Computed values

r2SCAN gives ZrCuAg$_2$ (I$\bar{4}$m2) (with the lattice vectors of ZrAuAg$_2$) a DOS within ~0.2 eV of E$_F$ of 0.692 states/eV per atom, an average Fermi velocity of 4.017 10⁵ m/s, a Drude plasma energy ħω_p averaged over directions of 4.350 eV, a ħω_p,ab of 4.697 eV, a ħω_p,c of 3.554 eV and a directionally averaged resistivity–mean free path product of 12.31 10⁻¹⁶ Ω m². LDA gives 1T-zirconium(IV) telluride (P$\bar{3}$m1) (under uniaxial strain of +1.5% in the [1$\bar{1}$00] direction) a DOS within ~0.2 eV of E$_F$ of 0.318 states/eV per atom, an average Fermi velocity of 4.204 10⁵ m/s, a strain energy E$_s$ of 1.460 meV atom⁻¹ and a uniaxial stress (+ tensile, − compressive) of 1.111 GPa. LDA gives T′-lanthanum copper oxide (+2% biaxial strain parallel to (001)) a DOS within ~0.2 eV of E$_F$ of 0.273 states/eV per atom. r2SCAN+rVV10 predicts that Ag$_2$HgSiO$_4$ (I$\bar{4}$2m) has a DOS within ~0.2 eV of E$_F$ of 0.200 states/eV per atom. SCAN predicts that In$_4$GaAsSb$_4$ (R3m) (at 6 GPa) has a DOS within ~0.2 eV of E$_F$ of 0.031 states/eV per atom. HSE06 gives KAs (Cmcm) a DOS within ~0.2 eV of E$_F$ of 0.315 states/eV per atom. HSE06 gives BaMgYWO6 (Cm) a DOS within ~0.2 eV of E$_F$ of 0.293 states/eV per atom, a Voigt–Reuss–Hill shear modulus of 71.50 GPa, an isotropic Young's modulus in the Voigt–Reuss–Hill (VRH) scheme of 184.1 GPa, a Poisson's ratio (Voigt–Reuss–Hill average) of 0.287, an isotropic aggregate V$_P$ of 5.999 km s⁻¹ and a shear sound speed (polycrystalline) of 3.278 km s⁻¹. PBEsol gives CaAuAs (P-6m2) (+3% uniaxial strain along [1-100]) a DOS within ~0.2 eV of E$_F$ of 0.291 states/eV per atom, an average Fermi velocity of 4.543 10⁵ m/s, a strain energy E$_s$ of 5.430 meV atom⁻¹ and a uniaxial stress (+ tensile, − compressive) of 2.609 GPa. r2SCAN predicts that ZrZn (P4/mmm) has a DOS within ~0.2 eV of E$_F$ of 0.245 states/eV per atom and a ρ$_{0λ}$ along c of 60.46 10⁻¹⁶ Ω m². r2SCAN+SOC gives MgCaAuAg (F-43m) a DOS within ~0.2 eV of E$_F$ of 0.426 states/eV per atom and an average Fermi velocity of 8.230 10⁵ m/s. PBEsol gives chromium tetraboride (Immm) a DOS within ~0.2 eV of E$_F$ of 0.101 states/eV per atom. HISS predicts that Ge5Si2C (P3m1) (+0.75% uniaxial strain along [11-20]) has a DOS within ~0.2 eV of E$_F$ of 0.028 states/eV per atom, a strain energy E$_s$ of 0.537 meV atom⁻¹ and a uniaxial stress (+ tensile, − compressive) of 1.227 GPa.